Computed values

compound; space group; case; experiment; functional; remark; result
L12 PtFe3; -; -; -; rSCAN; doubtful: it includes the strain energy of another functional's geometry; enthalpy of formation -0.13 eV per atom
Pt2Ru2GeSi3; Pm; -; -; PBE; -; atomic volume 14.8 Å^3/atom
VPO3; -; free-standing 2D crystal, 2L, θ = 0°, O aligned over a deeper O atom; -; PBE+D3(BJ); doubtful: the cells may be in different spin or electronic states, so their differences needn't come from the stated change; magnetization M 0.60 μB/atom
SnS2; -; free-standing 2D crystal, parallel bilayer, S-on-S stacking; -; PBE+D3(BJ); -; "lattice parameter a 3.654 Å; ⟨d_NN⟩ 2.579 Å; vertical distance between the top and bottom atoms 9.562 Å; distance between the centres of the two layers 6.593 Å"
AlPtHf2; Pmmm; -; -; r²SCAN; -; enthalpy of formation -0.70 eV per atom
GeSSe; -; sheet; -; r2SCAN+D3(BJ); doubtful; electron affinity (EA) 5.91 eV
Ga2InScO6; P-3m1; m/n superlattice, m = 1, n = 1; -; WC; -; theoretical bandgap energy 1.96 eV
HgZnSTe; P3m1; -; -; PBEsol; -; "crystal density 6.634 g cm⁻³; ⟨d_NN⟩ 2.455 Å; lattice parameter a 4.226 Å; lattice parameter c 6.890 Å; mean separation ⟨d⟩ between sulfur and its 4 closest neighbors 2.518 Å"
Bi2Se2Te; -; free-standing 2D crystal, 180°-twisted bilayer, Se-on-Te stacking; -; PBE+D3(BJ); -; valence band maximum below the vacuum level 5.47 eV
ZnCdMg2Se2S2; Cm; m/n superlattice, m = 4, n = 4; -; r²SCAN; -; enthalpy of formation -1.07 eV per atom
NbTaCS; Imm2; -; -; PET-OMAD-S (machine-learned potential); -; "modulus of rigidity (Hill average) 141.8 GPa; Hill-averaged Young's modulus 354.4 GPa; highest phonon frequency at q = 0 for the cell used in the calculation 538.0 cm⁻¹; Poisson's ratio (Voigt–Reuss–Hill average) 0.250; polycrystalline longitudinal sound velocity 6.500 km/s; S-wave velocity of the polycrystalline material 3.754 km/s"
SnAl3; I4/mmm; -; -; rSCAN; doubtful: it includes the strain energy of another functional's geometry; enthalpy of formation 0.23 eV per atom
AuLiB2C2; P-3m1; -; -; vdW-DF-cx; -; DOS near E_F (about ±0.4 eV) 0.260 states/eV per atom
Co2Ru4WMo; P-6m2; m/n superlattice, m = 1, n = 1; -; LDA; -; "DOS near E_F (about ±0.4 eV) 1.183 states/eV per atom; spin polarization near E_F 0.06 %; largest single-site spin moment (m_max) 0.869 μB"
CrVTiN3; P-3m1; -; -; LDA; -; "DOS near E_F (about ±0.4 eV) 0.724 states/eV per atom; spin polarization near E_F 16.59 %; largest single-site spin moment (m_max) 1.614 μB"
NbTaY2O8; P-4m2; m/n superlattice, m = 1, n = 1; -; PBE; doubtful: it includes the strain energy of another functional's geometry; enthalpy of formation -3.15 eV per atom
Ga2TeSe; -; sheet, two layers, turned 180°, Te over Ga; -; PBE+D3(BJ); doubtful; valence band maximum below the vacuum level 5.48 eV
GaScIn2N4; P3m1; m/n superlattice, m = 1, n = 1; -; MACE-MPA-0+D3(BJ) (machine-learned potential); -; atomic volume 14.2 Å^3/atom
ScSbSeTe2; -; sheet, two layers, turned 180°, Se over Sc; -; PBE+D3(BJ); -; "lattice parameter a 4.088 Å; ⟨d_NN⟩ 2.847 Å; vertical distance between the top and bottom atoms 16.94 Å; distance between the centres of the two layers 9.947 Å"
PtSe2; -; free-standing 2D crystal; -; PBE+rVV10L; -; valence band maximum below the vacuum level 5.68 eV
Mo2TeSSe2; R3m; m/n superlattice, m = 1, n = 1; -; PBE+D3(BJ); -; electron effective mass 0.69 m_0
Nb; Im-3m; -; -; PW91; -; DOS near E_F (about ±0.4 eV) 1.407 states/eV per atom
D019 AlTi3; -; -; density = 4.2 g/cm³, a = 5.77, c = 4.62 Å (DO19); PBEsol; -; "crystal density 4.401 g cm⁻³; ⟨d_NN⟩ 2.795 Å; lattice parameter a 5.683 Å; lattice parameter c 4.603 Å; mean separation ⟨d⟩ between aluminum and its 12 closest neighbors 2.825 Å"
Ag2Th; P6/mmm; -; -; r²SCAN; -; "DOS near E_F (about ±0.4 eV) 0.632 states/eV per atom; modulus of rigidity (Hill average) 36.99 GPa; Hill-averaged Young's modulus 97.58 GPa; elastic stiffness c11 160.6 GPa; elastic stiffness c12 74.94 GPa; elastic stiffness c13 59.70 GPa"
SrCoO2; P4/mmm; -; -; BLYP; -; atomic volume 13.9 Å^3/atom
SbAlNAs; P3m1; -; -; PBEsol; -; enthalpy of formation 0.00 eV per atom
orthorhombic NiGe; -; -; -; PBEsol; -; enthalpy of formation -0.32 eV per atom
In2B2N2SbAs; R3m; m/n superlattice, m = 2, n = 2; -; PET-OMat-S (machine-learned potential); -; enthalpy of formation 0.01 eV per atom
SnZrS4; Cmmm; -; -; SCAN; -; DOS near E_F (about ±0.4 eV) 0.071 states/eV per atom
ordered Al0.5Ga0.5As; P3m1; m/n superlattice, m = 1, n = 1; -; GFN1-xTB (tight binding); -; atomic volume 22.8 Å^3/atom
MoTe2; -; free-standing 2D crystal, 2L, θ = 180°, Te atop Te; -; LDA; -; electron affinity (EA) 4.03 eV
NbSSe; -; free-standing 2D crystal, 180°-twisted bilayer, Se-on-S stacking; -; PBE+D3(BJ); doubtful; WF 5.86 eV